Task: estimate the r2SCAN result for a boron–nitrogen divacancy in zinc blende boron nitride (charge -2, atom: B with 3 N at 1.55 Å, 1.5 Å from the defect) (remark: the vacancy's electrons may be shared out unevenly).
Answer: ground-state q_Bader(B) 1.75 e and change in B Bader charge relative to the perfect crystal -0.44 e

Q: What does r2SCAN on r2SCAN+rVV10 geometries give for a B atom (bonded to 3 Cl, and to Ni of the surface) of intact adsorbed BCl3 on bare (110) face of NiAl (θ = 1.08 nm⁻²)?
A: The Bader atomic charge q(B) in the electronic ground state is 1.30 e, the q_Bader(B) with the core hole (hole charge included) is 0.17 e and the gain in QTAIM electron population of the adsorbate due to the core hole (exaggerates the charge transfer) is 0.92.

Task: estimate the r2SCAN result for a substitutional B atom paired with O in an interstitial position in diamond-cubic germanium (at the measured lattice, charge -1, atom: B with 1 O at 1.37 Å and 3 Ge at 2.15 to 2.17 Å, part of the defect).
Answer: ground-state q_Bader(B) 0.74 e

Q: What does r2SCAN on r2SCAN+rVV10 geometries give for a B atom (bonded to 3 Cl, and to Rh of the surface) of intact adsorbed BCl3 on bare Rh(111) slab (θ = 1.01 nm⁻²) (remark: at best metastable, as a reacted form is lower)?
A: The Bader atomic charge q(B) in the electronic ground state is 1.53 e, the q_Bader(B) with the core hole (hole charge included) is 0.28 e and the gain in QTAIM electron population of the adsorbate due to the core hole (exaggerates the charge transfer) is 1.03.

Task: estimate the r2SCAN result for B on Al's site at the I2 stacking fault on (0001) in AlN (P63mc) (charge 0).
Answer: Bader charge of B at the site nearest the fault plane 2.16 e, nearest-neighbor distance of B on the site nearest the fault plane 1.683 angstrom, boron Bader net charge away from the fault (bulk-like site) 2.18 e, B nearest-neighbour distance far from the fault plane 1.651 angstrom and relaxation volume Ω_rel in the bulk-like region distant from the fault -10.0 Å^3

Task: estimate the r2SCAN result for B_Ga at the (0001) I1 stacking fault in gallium nitride (P6_3mc) (charge state 0).
Answer: Bader charge of B at the site nearest the fault plane 2.19 e, nearest-neighbor distance of B on the site nearest the fault plane 1.667 angstrom, boron Bader net charge away from the fault (bulk-like site) 2.19 e, B nearest-neighbour distance far from the fault plane 1.667 angstrom and relaxation volume Ω_rel in the bulk-like region distant from the fault -13.1 Å^3

Task: estimate the r2SCAN result for an extra B atom in amorphous TiN (relaxed from the largest voids, mean over sites) (remark: a learned potential made the glass).
Answer: B Bader charge in the transition state for the lowest-barrier migration hop 1.36 e, B Bader volume in the transition state for the lowest-barrier migration hop 4.7 Å^3, magnetic moment of B at the easiest hop's saddle 0.0 Bohr magnetons and nearest-neighbor distance of B at the saddle point of the lowest-barrier hop 1.44 angstrom

Q: What does r2SCAN give for B on the Si site paired with H in an interstitial position in β-silicon nitride (P6_3/m) (charge 0, atom: B with 3 N at 1.47 to 1.52 Å, part of the defect)?
A: The ground-state q_Bader(B) is 2.23 e.

Q: What does r2SCAN on r2SCAN+rVV10 geometries give for a B atom (in B2H6; bonded to 4 H) of reacted B2H6 (rearranged) on amorphous Al2O3 surface with OH at an areal density of 7.2 nm⁻² (θ = 0.90 nm⁻²) (remark: one small patch, and a learned potential made the glass; the surface is metastable, as it has a lower form; other products may be lower)?
A: The Bader atomic charge q(B) in the electronic ground state is 1.75 e, the q_Bader(B) with the core hole (hole charge included) is -0.04 e and the gain in QTAIM electron population of the adsorbate due to the core hole (exaggerates the charge transfer) is 0.14.

Q: What does r2SCAN give for B substituting for C at an extrinsic stacking fault (ESF) on (111) in silicon carbide (F-43m) (charge state -1)?
A: The Bader charge of B at the site nearest the fault plane is -2.93 e, the nearest-neighbor distance of B on the site nearest the fault plane is 1.908 angstrom, the boron Bader net charge away from the fault (bulk-like site) is -2.93 e and the B nearest-neighbour distance far from the fault plane is 1.907 angstrom.

Q: What does r2SCAN give for one B atom captured by the N monovacancy in tantalum nitride (P-6m2) (B coordinated by 6 Ta)?
A: The partial charge on boron from Bader analysis is -1.32 e and the Bader atomic volume of boron is 10.0 Å^3.

Task: estimate the r2SCAN on r2SCAN+rVV10 geometries result for a B atom (in B2H5; bonded to 3 H and B, and to O of the surface) of reacted B2H6 (split into B2H5 (on O) and H (on Ga)) on amorphous InGaZnO4 with 6.9 OH per nm² (coverage 0.86 per nm²) (remark: one small patch, and a learned potential made the glass; the surface is metastable, as it has a lower form; other products may be lower).
Answer: Bader atomic charge q(B) in the electronic ground state 2.04 e, q_Bader(B) with the core hole (hole charge included) 0.75 e and gain in QTAIM electron population of the adsorbate due to the core hole (exaggerates the charge transfer) 0.52

Q: What does r2SCAN on r2SCAN+rVV10 geometries give for a B atom (in BCl2; bonded to 2 Cl, and to O of the surface) of reacted BCl3 (split into BCl2 (on O and Ru) and Cl (on Ru)) on Ru(0001) with one hcp-bound O atom per four top-layer Ru atoms (2×2 periodicity) (θ = 0.99 nm⁻²) (remark: other products may be lower)?
A: The Bader atomic charge q(B) in the electronic ground state is 2.14 e, the q_Bader(B) with the core hole (hole charge included) is 1.14 e and the gain in QTAIM electron population of the adsorbate due to the core hole (exaggerates the charge transfer) is 1.01.

Q: What does r2SCAN on r2SCAN+rVV10 geometries give for a B atom (bonded to 3 F, and to O of the surface) of intact adsorbed BF3 on amorphous SiO2 with 4.1 OH per nm² (coverage 0.69 per nm²) (remark: one small patch, and a learned potential made the glass; the surface is metastable, as it has a lower form; at best metastable, as a reacted form is lower)?
A: The Bader atomic charge q(B) in the electronic ground state is 2.46 e, the q_Bader(B) with the core hole (hole charge included) is 2.35 e and the gain in QTAIM electron population of the adsorbate due to the core hole (exaggerates the charge transfer) is 0.37.

Q: What does r2SCAN on r2SCAN+rVV10 geometries give for a B atom (in BCl2; bonded to 2 Cl, and to 2 Si of the surface) of reacted BCl3 (split into BCl2 (on Ni and Si) and Cl (on Si)) on NiSi(010) (clean surface, Pnma indexing, b = shortest axis) (θ = 0.89 nm⁻²) (remark: the thin slab distorts; the surface is metastable, as it has a lower form; other products may be lower)?
A: The Bader atomic charge q(B) in the electronic ground state is 0.53 e, the q_Bader(B) with the core hole (hole charge included) is -0.67 e and the gain in QTAIM electron population of the adsorbate due to the core hole (exaggerates the charge transfer) is 1.38.

Q: What does r2SCAN on r2SCAN+rVV10 geometries give for a B atom (in B2H5; bonded to 3 H and B, and to 3 Mo of the surface) of reacted B2H6 (split into B2H5 (on Mo) and H (on Mo)) on bare Mo(110) slab (θ = 0.89 nm⁻²) (remark: other products may be lower)?
A: The Bader atomic charge q(B) in the electronic ground state is 0.92 e, the q_Bader(B) with the core hole (hole charge included) is -0.66 e and the gain in QTAIM electron population of the adsorbate due to the core hole (exaggerates the charge transfer) is 0.88.

Task: estimate the r2SCAN result for B on the Ge site paired with a Si vacancy defect in zinc blende SiGe (an ordered alloy, charge +1, atom: B with 3 Si at 2.03 Å, part of the defect).
Answer: ground-state q_Bader(B) -1.49 e

Q: What does r2SCAN give for B substituted at the Ta position in non-crystalline Ta36Si14N50 (site-averaged) (remark: a learned potential made the glass)?
A: The atoms-in-molecules (AIM) charge on B is 2.19 e, the V_Bader(B) is 2.3 Å^3, the local moment on the B atom is 0.0 Bohr magnetons and the distance from B to its nearest neighbor is 1.47 angstrom.

Q: What does r2SCAN on r2SCAN+rVV10 geometries give for a B atom (bonded to 3 F, and to O of the surface) of intact adsorbed BF3 on TiN(111), with a full layer of O in the places of the next N, and H on one O in three (coverage 1.08 per nm²) (remark: an idealized termination)?
A: The Bader atomic charge q(B) in the electronic ground state is 2.46 e, the q_Bader(B) with the core hole (hole charge included) is 2.26 e and the gain in QTAIM electron population of the adsorbate due to the core hole (exaggerates the charge transfer) is 0.57.

Task: estimate the r2SCAN result for In-site B at an IDB* on the (10-10) plane in indium nitride (P6_3mc) (charge state 0).
Answer: Bader charge of B at the site nearest the fault plane 2.22 e, nearest-neighbor distance of B on the site nearest the fault plane 1.534 angstrom, boron Bader net charge away from the fault (bulk-like site) 2.23 e, B nearest-neighbour distance far from the fault plane 1.538 angstrom and relaxation volume Ω_rel in the bulk-like region distant from the fault -19.1 Å^3

Task: estimate the r2SCAN result for B interstitial migration in titanium disilicide (Fddd) (with a the shortest axis and c the longest, at the highest saddle for diffusion within the (001) plane, B next to 3 Si and 1 Ti, host Si displaced off the lattice sites).
Answer: partial charge on boron from Bader analysis -1.47 e and Bader atomic volume of boron 12.5 Å^3

Q: What does r2SCAN give for interstitial B in RuAl (Pm-3m) (most stable site, B next to 2 Al and 4 Ru)?
A: The partial charge on boron from Bader analysis is -0.96 e and the Bader atomic volume of boron is 9.0 Å^3.

Q: What does r2SCAN give for B trapped at a vacancy in W (Im-3m) (B next to 5 W)?
A: The partial charge on boron from Bader analysis is -0.74 e and the Bader atomic volume of boron is 11.4 Å^3.

Task: estimate the r2SCAN result for B in an interstitial position in rhodium silicide (Pnma) (most stable position, B coordination: 4 Si + 5 Rh).
Answer: partial charge on boron from Bader analysis -0.41 e and Bader atomic volume of boron 7.4 Å^3